m-hafnia, Mg–Zr defect pair (Mg(Hf)–Zr(Hf)), charge -1, spin 1/2, about C1 symmetry, nucleus: Hf with 7 O at 2.03 to 2.21 Å, 2.16 Å from the atom with the most spin by PBEsol on HSE06 geometries (remark: this charge is never the stable one) => spin-up minus spin-down electron count in the atom's Voronoi cell -0.011 electrons
4H-silicon carbide [P63mc], Mg–C defect pair (Mg(Si)–C(i)), 4H polytype, charge +1, spin 1/2, on the quasi-cubic site of Si, about Cs symmetry, nucleus: Si with 4 C at 1.87 to 1.88 Å, 2.52 Å from the atom with the most spin, mean of 2 alike by DD-PBE0 on HSE06 geometries => spin-up minus spin-down electron count in the atom's Voronoi cell 0.024 electrons